{"compound": "intermetallic Sc2MgPd4Ga", "space_group": "R-3m", "method": "r2SCAN meta-GGA", "real permittivity ε′ at 633 nm": -2.9, "imaginary part of the dielectric constant at a wavelength of 633 nm": 5.7}
{"compound": "intermetallic Sc2InGa2", "space_group": "P4/mbm", "method": "r2SCAN meta-GGA", "real permittivity ε′ at 633 nm": 2.0, "imaginary part of the dielectric constant at a wavelength of 633 nm": 19}
{"compound": "intermetallic TiVCo2", "space_group": "P4/mmm", "method": "r2SCAN meta-GGA", "real permittivity ε′ at 633 nm": 14, "imaginary part of the dielectric constant at a wavelength of 633 nm": 22}
{"compound": "intermetallic Sc2CoNiAl4", "space_group": "Amm2", "method": "r2SCAN meta-GGA", "real permittivity ε′ at 633 nm": -0.84, "imaginary part of the dielectric constant at a wavelength of 633 nm": 20}
{"compound": "intermetallic HoCoIn5", "space_group": "P4/mmm", "method": "r2SCAN meta-GGA", "real permittivity ε′ at 633 nm": 10, "imaginary part of the dielectric constant at a wavelength of 633 nm": 36}
{"compound": "intermetallic LaSc4Pd5", "space_group": "P4/mmm", "method": "r2SCAN meta-GGA", "real permittivity ε′ at 633 nm": -5.0, "imaginary part of the dielectric constant at a wavelength of 633 nm": 8.2}
{"compound": "intermetallic Ba3Pt2Ga2", "space_group": "Immm", "method": "r2SCAN meta-GGA", "real permittivity ε′ at 633 nm": -2.0, "imaginary part of the dielectric constant at a wavelength of 633 nm": 12}
{"compound": "HfCu6Al", "space_group": "Pmm2", "method": "r2SCAN meta-GGA", "real permittivity ε′ at 633 nm": -5.9, "imaginary part of the dielectric constant at a wavelength of 633 nm": 21}
{"compound": "YAg2In", "space_group": "Fm-3m", "method": "r2SCAN meta-GGA", "real permittivity ε′ at 633 nm": -0.50, "imaginary part of the dielectric constant at a wavelength of 633 nm": 24}
{"compound": "epsilon-NbN", "space_group": "P63/mmc", "method": "r2SCAN meta-GGA", "real permittivity ε′ at 633 nm": 25, "imaginary part of the dielectric constant at a wavelength of 633 nm": 15}
{"compound": "calcium palladium arsenide Ca3Pd2As4", "space_group": "C2/m", "method": "r2SCAN meta-GGA", "real permittivity ε′ at 633 nm": 14, "imaginary part of the dielectric constant at a wavelength of 633 nm": 15}
{"compound": "NbP (niobium monophosphide)", "space_group": "P-6m2", "method": "r2SCAN meta-GGA", "real permittivity ε′ at 633 nm": 10, "imaginary part of the dielectric constant at a wavelength of 633 nm": 23}
{"compound": "intermetallic MgAg3ZnAl", "space_group": "Cmcm", "method": "r2SCAN meta-GGA", "real permittivity ε′ at 633 nm": -16, "imaginary part of the dielectric constant at a wavelength of 633 nm": 19}
{"compound": "CuMn2O6", "space_group": "P-31m", "method": "r2SCAN+U", "real permittivity ε′ at 633 nm": 6.7, "imaginary part of the dielectric constant at a wavelength of 633 nm": 5.7}
{"compound": "intermetallic Ni2MnGa", "space_group": "I4/mmm", "method": "r2SCAN meta-GGA", "real permittivity ε′ at 633 nm": 0.77, "imaginary part of the dielectric constant at a wavelength of 633 nm": 13}
{"compound": "zirconium iridium silicide Zr2Ir3Si", "space_group": "R-3m", "method": "r2SCAN meta-GGA", "real permittivity ε′ at 633 nm": 1.4, "imaginary part of the dielectric constant at a wavelength of 633 nm": 22}
{"compound": "scandium zirconium telluride Sc2ZrTe4", "space_group": "C2/m", "method": "r2SCAN+rVV10", "real permittivity ε′ at 633 nm": 7.2, "imaginary part of the dielectric constant at a wavelength of 633 nm": 7.6}
{"compound": "intermetallic SrGa6", "space_group": "P4/mmm", "method": "r2SCAN meta-GGA", "real permittivity ε′ at 633 nm": -3.7, "imaginary part of the dielectric constant at a wavelength of 633 nm": 31}
{"compound": "intermetallic Y3Ni2Al9", "space_group": "Immm", "method": "r2SCAN meta-GGA", "real permittivity ε′ at 633 nm": 2.9, "imaginary part of the dielectric constant at a wavelength of 633 nm": 23}
{"compound": "TmNi4As2", "space_group": "P42/mnm", "method": "r2SCAN meta-GGA", "real permittivity ε′ at 633 nm": -2.2, "imaginary part of the dielectric constant at a wavelength of 633 nm": 15}
{"compound": "calcium silver germanide Ca3Ag2Ge4", "space_group": "C2/m", "method": "r2SCAN meta-GGA", "real permittivity ε′ at 633 nm": 4.9, "imaginary part of the dielectric constant at a wavelength of 633 nm": 12}
{"compound": "barium nickel copper silicide Ba2NiCu3Si2", "space_group": "P3m1", "method": "r2SCAN meta-GGA", "real permittivity ε′ at 633 nm": -4.3, "imaginary part of the dielectric constant at a wavelength of 633 nm": 10}
{"compound": "yttrium rhodium iridium silicide Y2Rh3IrSi4", "space_group": "P-4m2", "method": "r2SCAN meta-GGA", "real permittivity ε′ at 633 nm": 0.03, "imaginary part of the dielectric constant at a wavelength of 633 nm": 13}
{"compound": "Sc3PdGa3Ge2", "space_group": "P-62m", "method": "r2SCAN meta-GGA", "real permittivity ε′ at 633 nm": 10, "imaginary part of the dielectric constant at a wavelength of 633 nm": 24}
{"compound": "YSc3As4", "space_group": "Cmmm", "method": "r2SCAN meta-GGA", "real permittivity ε′ at 633 nm": 8.6, "imaginary part of the dielectric constant at a wavelength of 633 nm": 14}
{"compound": "intermetallic Pd3Pt2Al", "space_group": "Cmmm", "method": "r2SCAN meta-GGA", "real permittivity ε′ at 633 nm": -13, "imaginary part of the dielectric constant at a wavelength of 633 nm": 21}
{"compound": "intermetallic TaRhPd", "space_group": "I4mm", "method": "r2SCAN meta-GGA", "real permittivity ε′ at 633 nm": 14, "imaginary part of the dielectric constant at a wavelength of 633 nm": 12}
{"compound": "BaCa10Mg2", "space_group": "Fmmm", "method": "r2SCAN meta-GGA", "real permittivity ε′ at 633 nm": -8.6, "imaginary part of the dielectric constant at a wavelength of 633 nm": 3.8}
{"compound": "intermetallic RhPb2", "space_group": "I4/mcm", "method": "r2SCAN meta-GGA", "real permittivity ε′ at 633 nm": -7.5, "imaginary part of the dielectric constant at a wavelength of 633 nm": 22}
{"compound": "MoCuAl2", "space_group": "Cmmm", "method": "r2SCAN meta-GGA", "real permittivity ε′ at 633 nm": 0.14, "imaginary part of the dielectric constant at a wavelength of 633 nm": 21}
{"compound": "intermetallic DyPtIn", "space_group": "P-62m", "method": "r2SCAN meta-GGA", "real permittivity ε′ at 633 nm": 4.4, "imaginary part of the dielectric constant at a wavelength of 633 nm": 18}
{"compound": "intermetallic Nb14MoAl", "space_group": "P4/mmm", "method": "r2SCAN meta-GGA", "real permittivity ε′ at 633 nm": -11, "imaginary part of the dielectric constant at a wavelength of 633 nm": 21}